Sc2Se2O6ClF (space group Pm) by DFT (LDA) (remark: doubtful: it includes the strain energy of another functional's geometry) → energy relative to the composition-weighted average of ScSeO3F and ScSeO3Cl in their P-1 forms 57.11 meV atom⁻¹